Computed values

r2SCAN+rVV10 run on acetylacetone (enol) adsorbed on fluorinated wurtzite ZnO(0001), with 5.6 bridging F per nm², intact molecule, surface coverage 0.92 nm^-2 (remark: the slab has an unscreened polarization field; a bond of the surface opens) finished: shortest O-Zn bond length between adsorbate and surface = 2.06 Å, closest H···F hydrogen-bonding contact, adsorbate O-H as donor = 1.21 Å, maximum change in O–H bond length upon adsorption = 0.099 Å, largest-magnitude change in C-C bond length on adsorption (signed) = -0.019 Å, maximum change in C–O bond length upon adsorption = 0.018 Å